When Se9S (P3121) is calculated with r2SCAN+rVV10, the magnetization M is 0.00 μB per atom. We ran r2SCAN meta-GGA on Cs4Hg3Zn3Ge2Se12 (C2/c) (temperature: 300) and found that its maximum directional lattice thermal conductivity at 300 K from the Boltzmann transport equation with r2SCAN is 0.38 W/m·K, its average LTC at 300 K excluding isotope scattering, from r2SCAN Boltzmann transport calculations is 0.34 W/m·K, its four-phonon contribution to the total scattering rate of heat-carrying phonons at 300 K (BTE, r2SCAN) is 21.4 %, its phonon mean free path at 50% cumulative lattice thermal conductivity at 300 K (BTE, r2SCAN) is 28.7 nm, its r2SCAN phonon thermal conductivity in the a direction at 300 K from Boltzmann transport theory is 0.38 W/m·K and its b-axis lattice thermal conductivity at 300 K from the Boltzmann transport equation with r2SCAN is 0.37 W/m·K. When ZnAlON (Pna21) is calculated with r2SCANh, the formation energy is -1.72 eV/atom. We ran r2SCAN meta-GGA on Tl2Ta3NbO11(31-3) (No. 15) and found that its γ_surf is 0.91 J/m2.